Computed values

compound  symmetry  system  method  remark  result
amorphous HfO2 with 6.7 OH per nm²  -  band of the torsion of OH bonded to Hf (mixed with the antisymmetric Hf-O stretch of OH bonded to two Hf; the lower in wavenumber of 2 such; one mode per cell), 1.2 nm² cell  DFT-PBEsol  not checked against measurements; one small patch, and a learned potential made the glass; less sure, as it couples to atoms that were held; rough, from few k-points  infrared intensity per cell, sum of the two in-plane polarizations 85 km/mol
single aluminum adatom on copper (110) subjected to 1.5% in-plane biaxial compression  -  -  RPBE  not checked against measurements  minimum activation energy for surface diffusion by hopping 0.226 eV; second-lowest directional hopping barrier for surface diffusion 1.017 eV; activation barrier for atomic exchange between the adatom and the surface layer 0.156 eV
the gas-phase dissociative electron attachment e⁻ + SeMe(NEt2) → SeMe⁻ + NEt2  -  -  CCSD(T)//ωB97X-D3(BJ)  not checked against measurements  thermochemical threshold E_th(0 K) 0.34 eV
aqueous etch step in which HF and H₃O⁺ together break the Si-O bond of the Zr-silicate cluster SiF₃-OZr(OH)₃  -  explicit solvation by 3 extra waters, 1 molar etchant in preassociated form, associative channel  ωB97M-V/SMD//B3LYP-D4  this method missed its lab check; the change with temperature is unreliable; the metal has fewer neighbors than in many solids, so may react far more easily than its film; the metal may hold too few waters; forms with a further bridge, which can be much lower, were left out  Gibbs free energy barrier at 80 °C (largest rise from the reactants or any preceding minimum) 37.1 kJ/mol; log10 of the pseudo-first-order Eyring rate constant per bond in s⁻¹ at 80 °C and 1 mol/L preassociated etchant 7.4
fcc nickel  -  Ga-vacancy complex, in the lowest-lying minimum on its diffusion path  DFT-PBEsol  the same calculation in RPBE missed its lab check  relaxation volume -1.5 Å^3
2H-MoS2 (P63/mmc) with Br on 2.08% of the S sites (7.7×10²⁰ cm⁻³)  -  bulk layered crystal, periodic array of neutral dopants, at the undoped r2SCAN+rVV10 lattice, site symmetry 3m, no spin-orbit coupling  r2SCAN on r2SCAN+rVV10 geometries  not checked against measurements; another form is close in energy, and other methods may prefer it; its carriers are neither clearly free nor bound  spin magnetic moment per dopant atom 0.87 μ_B; magnetic moment of the bromine atom 0.04 μ_B; magnetic moment on the atoms neighboring Br 0.67 μ_B
amorphous Ga2O3  -  Ga atom (bonded to 4 O at 1.78 to 1.86 Å), defect-free, quenched sample 5  r2SCAN with semicore states  such values missed their lab check; a learned potential made the glass  ⁷¹Ga quadrupole coupling C_Q (eQV_zz/h) -14.9 MHz
Rh_6 cluster on low-cristobalite SiO₂(101) with 4.9 single silanol groups per square nanometre  -  most favorable adsorption geometry found, cluster unreacted with the surface  DFT-PBEsol  the same calculation in r2SCAN+rVV10 missed its lab check; may include a change of the surface itself; the intact adatom is only metastable; rests on an intact structure that is metastable against reacting with the surface  detachment energy of one atom to an isolated adatom 2.86 eV
short-circuited Mo(110)/HfO₂(001)/Mo(110) capacitor with a polar Pca2_1 film  -  t = 10 cation planes, Mo (bcc) strained to film, abrupt, single-domain, P relative to Fm-3m fluorite  RPBE on r2SCAN+rVV10 geometries  not checked against measurements  internal electric field along the film normal (positive along the polarization) 1.9 MV/cm
bare (0001) face of beta-Si₃N₄  -  O atom (bonded to C and Ti, and to Si of the surface; one of 2 alike) of intact adsorbed Ti(OiPr)4, adsorbate coverage of 0.67 per nm²  r2SCAN ΔSCF on r2SCAN+rVV10 geometries  its lab check passed, but had no case like this; the surface is metastable, as it has a lower form  BE(O 1s) relative to E_vac of the surface prior to adsorption (single-line experimental calibration) 538.36 eV
amorphous In-Ga oxide (In:Ga = 2:1)  -  Ga atom (bonded to 5 O at 1.86 to 2.01 Å), defect-free, quenched sample 4  LAK on r2SCAN geometries  such values missed their lab check; a learned potential made the glass  ⁷¹Ga quadrupole coupling C_Q (eQV_zz/h) -16.0 MHz
am-In₂O₃  -  O atom (bonded to 3 In at 2.03 to 2.09 Å), sample 5, generated by quenching, no defect introduced  r2SCAN with semicore states  such values missed their lab check; a learned potential made the glass  ¹⁷O NMR quadrupolar coupling parameter C_Q 4.56 MHz
reaction Al(CH3CH(CH2)CH3)2(Me-amd)* → Al(CH3CH(CH2)CH3)(Me-amd)* + CH3CH(CH2)CH3* on Al/Cu-terminated η2-CuAl(001) (axes b < c < a)  -  Me-amd: N,N'-dimethylacetamidinate  harmonic transition-state theory on r2SCAN+rVV10//rev-vdW-DF2  the same calculation in rev-vdW-DF2 missed its lab check on barriers  log10(k_f/s⁻¹) at 200 °C 10.4; log10(k_f/s⁻¹) at 300 °C 11.1; log10(k_f/s⁻¹) at 400 °C 11.6; log10 k_b (s⁻¹ per site, unit coverages) at 300 °C 1.4; log10 of the reactive uptake coefficient per gas-surface collision at T = 300 °C 0.0
α-Ga2O3 (R-3c) with Mo on 3.12% of the Ga sites (1.3×10²¹ cm⁻³)  -  periodic array of neutral dopants, at the undoped r2SCAN lattice, no spin-orbit coupling  LAK on r2SCAN geometries  not checked against measurements  conduction band velocity normalized to the undoped band's at the level one electron per dopant would reach (corrected for the dopant array's band folding) 0.98; unfolded CB spectral weight at E_F assuming 1 e⁻ per dopant 96 %; fraction of conduction-band weight on molybdenum at the level one electron per dopant would fill to 1.1 %; wavefunction weight of the undoped conduction band on the replaced atom, at the nominal Fermi level for one electron per impurity atom 1.7 %
cubic tungsten mononitride  Pm3̄m  Sb at an interstitial site  DFT-r2SCAN  not checked against measurements; it pushes an atom of W off its site  solution energy of Sb relative to bulk Sb 5.82 eV
amorphous In-Zn-O with In:Zn = 2:1  -  O atom (bonded to 4 In at 2.07 to 2.25 Å), sample 4, generated by quenching, no defect introduced  LAK on r2SCAN geometries  such values missed their lab check; a learned potential made the glass  ¹⁷O NMR quadrupolar coupling parameter C_Q 0.51 MHz
amorphous Ga-Zn oxide (Ga:Zn = 5:1)  -  O atom (bonded to 3 Ga; 3.65 Å from the defect) at an O vacancy holding one H (charge -1; as H on metal; the missing O was bonded to 3 Ga; nearest metals Ga at 1.6 Å, Ga at 1.7 Å, Ga at 2.2 Å, Ga at 3.2 Å and Ga at 3.3 Å)  DFT-r2SCAN  not checked against measurements; a learned potential made the glass; metals trap two of the electrons; without the cell's charged background, about 0.2 eV higher per unit of positive charge; with the core hole its sign may differ  initial-state chemical shift of the O 1s binding energy from its mean in the defect-free film 0.47 eV; O 1s BE shift (initial state only, same atom, defective minus pristine) -0.08 eV
ordered Hf₀.₅Zr₀.₅O₂  Pc  W substitutional on Hf adjacent to a F substitutional on O, polar orthorhombic phase, Hf and Zr in alternate (001) planes, charge 0, spin 3/2, on the O site with 2 Hf and 1 Zr at a mean 2.11 Å, about C1 symmetry, nucleus: W with 5 O at 2.04 to 2.16 Å and 1 F at 2.20 Å, part of the defect and with the most spin  r2SCAN on HSE06 geometries  transition-metal guests' couplings missed their lab check; the orbital term is left out, and may be large; the isotropic part lacks core polarization; in a test radical the isotropic part was over 25% off the all-electron value  axial part b of the tungsten-183 hyperfine interaction (A∥ = a_iso + 2b) 2.92 MHz
diffusion of the interstitial B along the (114)[1-10] symmetric tilt grain boundary in C11b MoSi2  -  -  RPBE  not checked against measurements  ΔE_seg (reference: same defect in bulk MoSi₂, negative = segregation favored) -1.38 eV
the product complex of the gas-phase abstraction RhH(CO)4 + O → Rh(CO)4 + OH  -  triplet  ωB97X-D3(BJ)  -  entropy with respect to the infinitely separated reactants (298 K, 1 bar) -80.7 J/(mol K); Rh–O bond length (additional bond between the reactants) 2.04 angstrom; MBO(Rh–O) for the additional bond between reactants 1 and 2 0.82; sum of Hirshfeld atomic charges Σq over the fragment from reactant 1 0.45 e; fragment spin population of reactant 1 1.69
amorphous Ga-Zn-O with Ga:Zn = 1:1  -  Zn atom (bonded to 4 O; 3.11 Å from the defect) at interstitial H (charge -1; as H on metal; nearest metals Ga at 1.6 Å, Zn at 2.2 Å, Ga at 2.5 Å, Zn at 2.9 Å and Zn at 3.0 Å)  HSE06 on r2SCAN geometries  such values missed their lab check; a learned potential made the glass; usually not the lowest form at this charge  zinc-67 quadrupolar coupling C_Q 18.6 MHz
amorphous phase of In-Ga-Zn-O with 2:3:1 cation stoichiometry  -  O atom (bonded to 1 In, 2 Ga and 1 Zn; 3.55 Å from the defect) at interstitial H (charge +1; as a hydroxyl; nearest metals Ga at 2.3 Å, Zn at 2.5 Å, In at 2.6 Å, Ga at 3.0 Å and In at 3.2 Å)  HSE06 on r2SCAN geometries  such values missed their lab check; a learned potential made the glass  ¹⁷O NMR quadrupolar coupling parameter C_Q 3.87 MHz
gas-phase ligand-exchange reaction Sn(CH₃)₄ + SiH₂Cl₂ → Sn(CH₃)₃Cl + SiH₂ClCH₃  -  -  CCSD(T)//ωB97X-D3(BJ)  not checked against measurements; part of the path wasn't followed, so the barrier may be higher; its basis overbinds saddles with such heavy atoms, so the barrier is probably too low  enthalpy barrier at 298 K with respect to the free reactants on the singlet potential energy surface 155.4 kJ/mol
near-interface oxygen vacancy in a-Y₂O₃/a-SiO₂  -  1.3 Å into the amorphous Y2O3 from interface 1, total charge 0, reaction: among the atoms of the O vacancy + H2, a step that breaks Y-O, Y-H, Y-O and Y-H and forms Y-H, Y-O, Y-H and Y-H  r2SCAN+rVV10 + transition-state theory with a kT/h prefactor  one path at one site in one model; a more direct path may be much lower; an end point may not be fully relaxed; more than one step, with one saddle converged; not checked against measurements  common logarithm of the forward rate coefficient in s⁻¹, with zero-point correction, at 125 °C -4.4; common logarithm of the forward rate coefficient in s⁻¹, with zero-point correction, at 400 °C 2.9